Computed values

HSE06 gives V₃TiC₂Ge₂ in P3m1, No. 156 (remark: doubtful) an electronic density of states near the Fermi level (within about 0.2 eV) of 0.342 states/eV per atom.

HSE06 gives NbAuPd in Cmme an electronic density of states near the Fermi level (within about 0.2 eV) of 0.459 states/eV per atom.

MS-B86bl predicts that the Sr-Ca-La-Ir compound SrCa₂LaIr in P4/mmm, No. 123 has an electronic density of states near the Fermi level (within about 0.2 eV) of 0.752 states/eV per atom.

PBEsol+SOC predicts that Sr2FeAuP2 in P-6m2 (remark: not the ground state) has an electronic density of states near the Fermi level (within about 0.2 eV) of 0.788 states/eV per atom, a max. atomic spin moment ms of 2.230 μ_B and a max. abs. orbital moment on a single atom of 0.086 μ_B.

HSE06 predicts that the W-Mo-Pt-Ni compound WMoPtNi in Pmmm, No. 47 has an electronic density of states near the Fermi level (within about 0.2 eV) of 0.584 states/eV per atom and an average vF of 4.071 10⁵ m/s.

WC predicts that the Ti-Rh compound Ti₃Rh in Fm-3m, No. 225 (remark: not the ground state) has an electronic density of states near the Fermi level (within about 0.2 eV) of 1.486 states/eV per atom, an average vF of 2.484 10⁵ m/s, a near-EF spin polarization of -18.92 % and a max. atomic spin moment ms of 1.120 μ_B.

HSE06 predicts that the Ca-Ni-Zn compound CaNiZn₄ in P-6m2, No. 187 has an electronic density of states near the Fermi level (within about 0.2 eV) of 0.353 states/eV per atom.

r2SCAN gives Ti6IrPd in I4/mmm an electronic density of states near the Fermi level (within about 0.2 eV) of 1.058 states/eV per atom.

optPBE-vdW gives Sc₂SbTe in P-6m2, No. 187 (constrained to the Sc₂SbSe lattice) an electronic density of states near the Fermi level (within about 0.2 eV) of 0.505 states/eV per atom and an average vF of 4.269 10⁵ m/s.

r2SCAN predicts that Ru3Ir in Pmm2 has an electronic density of states near the Fermi level (within about 0.2 eV) of 0.800 states/eV per atom, a ħω_p (directional average) of 8.273 eV, a bulk resistivity × MFP, directional mean of 5.006 10⁻¹⁶ Ω m² and an energy relative to the P63/mmc phase of 7.94 meV atom⁻¹.

HSE12 predicts that Ti2NP in R3m has an electronic density of states near the Fermi level (within about 0.2 eV) of 0.089 states/eV per atom.

r2SCAN gives the Mg-Sc-Y compound MgScY in I4mm, No. 107 (remark: doubtful: the average over energy may be far from the value at the Fermi level itself, and can even change the other way) an electronic density of states near the Fermi level (within about 0.2 eV) of 1.358 states/eV per atom and an average vF of 1.970 10⁵ m/s.

PBEsol+SOC predicts that the Pt-Al compound Pt₃Al in Fm-3m, No. 225 has an electronic density of states near the Fermi level (within about 0.2 eV) of 0.680 states/eV per atom.

r2SCAN+D3(BJ) predicts that KSi (potassium monosilicide) in P3m1, No. 156 has an electronic density of states near the Fermi level (within about 0.2 eV) of 0.303 states/eV per atom and an average vF of 3.260 10⁵ m/s.

r2SCAN gives CuGeAsS in R3m, No. 160 an electronic density of states near the Fermi level (within about 0.2 eV) of 0.050 states/eV per atom.

rMS-RPBEl predicts that VTe₂ (vanadium(IV) telluride) in P6₃mc, No. 186 has an electronic density of states near the Fermi level (within about 0.2 eV) of 0.658 states/eV per atom, a near-EF spin polarization of 70.07 % and a max. atomic spin moment ms of 1.588 μ_B.

PBEsol predicts that the Ni-Au-In compound NiAu₂In₄ in R-3m, No. 166 has an electronic density of states near the Fermi level (within about 0.2 eV) of 0.412 states/eV per atom.

optPBE-vdW gives Pt4NbV3 in I4/mmm (on the lattice of Co4NbV3) an electronic density of states near the Fermi level (within about 0.2 eV) of 0.684 states/eV per atom.

HSE12 gives the Ag-Sn compound Ag₇Sn in Fm-3m, No. 225 an electronic density of states near the Fermi level (within about 0.2 eV) of 0.242 states/eV per atom.

PBEsol predicts that Ba2Co2Zn in R-3m has an electronic density of states near the Fermi level (within about 0.2 eV) of 1.291 states/eV per atom, a near-EF spin polarization of -37.79 %, a second-order elastic constant C11 of 91.46 GPa, a second-order elastic constant C12 of 42.19 GPa, a second-order elastic constant C13 of 4.03 GPa and a second-order elastic constant C33 of 27.80 GPa.

OFR2 predicts that RhPt in Pmmn has an electronic density of states near the Fermi level (within about 0.2 eV) of 1.645 states/eV per atom, an average vF of 3.300 10⁵ m/s and an energy relative to the P4/mmm phase of -4.15 meV atom⁻¹.

PBEsol predicts that Mo3Ru in Pm-3n has an electronic density of states near the Fermi level (within about 0.2 eV) of 1.138 states/eV per atom.

HISS predicts that the titanium molybdenum aluminum nitride Ti₂MoAlN₂ in Imm2, No. 44 (under 12 GPa) has an electronic density of states near the Fermi level (within about 0.2 eV) of 0.454 states/eV per atom.

HSE06 predicts that Ga in Cmcm (at 3 GPa) (remark: doubtful: it relaxed to a cell whose proportions differ from the given one's by over 8%) has an electronic density of states near the Fermi level (within about 0.2 eV) of 0.296 states/eV per atom and an average vF of 15.10 10⁵ m/s.